First-principles data

When As on Si's site next to C on O's site in α-quartz SiO2 [P3221] (charge 0, spin 1/2, about C1 symmetry, nucleus: C with 1 O at 1.35 Å, 1 Si at 1.85 Å and 1 As at 1.89 Å, part of the defect and with the most spin) is calculated with r2SCAN on HSE06 geometries (remark: in a test radical the isotropic part was over 25% off the all-electron value), the carbon-13 contact hyperfine coupling is 141 MHz and the dipolar ¹³C hyperfine coupling constant T (A∥ = a_iso + 2T) is 69.4 MHz.

When V_{Si} in 4H-SiC (4H polytype, charge -1, spin 3/2, on the hexagonal site of Si, about C3v symmetry, nucleus: C with 4 Si at 1.88 to 1.90 Å, 2.96 Å from the atom with the most spin, mean of 3 alike) is calculated with r2SCAN on HSE06 geometries (remark: in a test radical the isotropic part was over 25% off the all-electron value), the carbon-13 contact hyperfine coupling is 5.08 MHz and the dipolar ¹³C hyperfine coupling constant T (A∥ = a_iso + 2T) is 1.11 MHz.

When Cl_{C} in cubic diamond (C) (charge -1, spin 1, about C2v symmetry, nucleus: C with 4 C at 1.53 to 1.54 Å, 3.72 Å from the atom with the most spin, mean of 4 alike) is calculated with DD-PBE0 on HSE06 geometries, the carbon-13 contact hyperfine coupling is 7.86 MHz, the dipolar ¹³C hyperfine coupling constant T (A∥ = a_iso + 2T) is 0.59 MHz and the net unpaired spin inside the atomic Voronoi polyhedron is 0.010 electrons.

When C on N's site next to a vacancy of O in Si2N2O [Cmc21] (charge 0, spin 1/2, about C1 symmetry, nucleus: C with 3 Si at 1.81 to 1.84 Å, part of the defect and with the most spin) is calculated with PBEsol on HSE06 geometries, the carbon-13 contact hyperfine coupling is 44.6 MHz, the dipolar ¹³C hyperfine coupling constant T (A∥ = a_iso + 2T) is 59.4 MHz and the net unpaired spin inside the atomic Voronoi polyhedron is 0.710 electrons.

When a C_{Si}-N_{i} pair in diamond cubic Si (charge 0, spin 1/2, about C1 symmetry, nucleus: C with 4 Si at 1.91 to 2.01 Å, part of the defect, 1.91 Å from the atom with the most spin) is calculated with r2SCAN on HSE06 geometries (remark: in a test radical the isotropic part was over 25% off the all-electron value), the carbon-13 contact hyperfine coupling is 37.5 MHz and the dipolar ¹³C hyperfine coupling constant T (A∥ = a_iso + 2T) is 2.49 MHz.